Simulation summary

compound & space group & theory & largest shear thickness coupling k2 [%] & largest clamped film e31f [C/m²] & largest harvesting figure [GPa] \\
\hline
MnCrNbO$_6$ & P4$_2$nm & r²SCAN+U and HSE06 & 0.8 & 0.59 & 1.6 \\
MgCO3 & P321 & r2SCAN & 0.1 & 0.11 & 0.18 \\
beta-MnS & F-43m & r²SCAN and HSE06 & 1.1 & 0.15 & 0.33 \\
Ba$_2$VOF$_6$ & Cc & r²SCAN+U and HSE06 & 4.0 & 0.38 & 1.6 \\
γ-BaAlF5 & P21 & r2SCAN & 11.6 & 0.81 & 6.9 \\
Ni$_3$FeSe$_4$ & P$\bar{4}$3m & r²SCAN+U and HSE06 & 5.3 & 0.38 & 1.5 \\
ordered Cd$_{0.25}$Zn$_{0.75}$O & Pmn2$_1$ & r2SCAN & 17.8 & 1.43 & 19.9 \\
Ag$_2$HgSiS$_4$ & Pmn2$_1$ & r2SCAN & 8.0 & 0.66 & 3.7 \\
Hf$_3$Pd$_4$Bi$_2$Sb$_2$ & I$\bar{4}$2m & r2SCAN & 0.1 & 0.13 & 0.09 \\
BaSiB$_2$Se$_6$ & P1 & r2SCAN & 6.3 & 0.56 & 3.2 \\
HgBeSe2 & I-42d & r2SCAN & 1.1 & 0.23 & 0.4 \\
Sr2MgHfS5 & Cmc21 & r2SCAN & 2.6 & 0.25 & 0.46 \\